According to DFT-LDA, the (1 0 0) facet of tetragonal Zr$_{4}$NiGe (zirconium nickel germanide) [I422] (film 13.0 angstroms in thickness) (remark: doubtful: it includes the strain energy of another functional's geometry) has a surface energy of 2.27 J/m².
At the HSE level, the (1 0 0) facet of triclinic V$_{2}$Ni$_{13}$ intermetallic [P$\bar{1}$] (film 8.5 angstroms in thickness) (remark: doubtful: it includes the strain energy of another functional's geometry) shows a surface energy of 2.47 J/m².
At the PET-OMat-S (machine-learned potential) level, the (10$\bar{1}$0) facet of hexagonal NiWP$_{2}$ (nickel tungsten phosphide) [P6$_{3}$/mmc] (film 11.5 angstroms in thickness) shows a surface energy of 1.50 J/m².
According to SevenNet-l3i5 (machine-learned potential), the (1 0 0) facet of tetragonal YTi$_{2}$Ir$_{2}$ intermetallic [I4/mmm] (film 8.4 angstroms in thickness) has a surface energy of 1.26 J/m².
According to GGA-PBEsol, the (11-20) surface of YAgAl [P-6m2] (11.4 Å film) (remark: doubtful: the cells may differ in a second way, such as a distortion that only some of them made, so their differences needn't come from the stated change) has a surface energy of 1.37 J/m².
At the rSCAN level, the (1 0 0) facet of orthorhombic SnPtO$_{4}$ (tin platinum oxide) [Cmmm] (film 16.3 angstroms in thickness) (remark: doubtful: it includes the strain energy of another functional's geometry) shows a surface energy of 1.74 J/m².
At the PET-OMat-S (machine-learned potential) level, the (1 0 0) facet of tetragonal LuFe$_{2}$Si$_{2}$ (lutetium iron silicide) [I4/mmm] (film 3.9 angstroms in thickness) shows a surface energy of 1.97 J/m².
According to HSE, the (11-20) surface of SrMgAu2Ge2 [P-3m1] (6.6 Å film) (remark: doubtful: it includes the strain energy of another functional's geometry) has a surface energy of 0.86 J/m².
According to HSE, the (110) surface of MgZr2Pt [P4mm] (11.7 Å film) (remark: doubtful: it includes the strain energy of another functional's geometry) has a surface energy of 1.58 J/m².
According to GGA-PBEsol, the (0 0 1) facet of tetragonal Ti$_{4}$Pd intermetallic [I4/mmm] (film 8.5 angstroms in thickness) has a surface energy of 1.80 J/m².
At the GGA-PBEsol level, the (100) surface of NiIn2 [Fddd] (7.9 Å film) shows a surface energy of 0.92 J/m².
At the r²SCAN level, the (11-20) surface of Pt2PdGe4 [R-3m] (4.0 Å film) shows a surface energy of 0.90 J/m².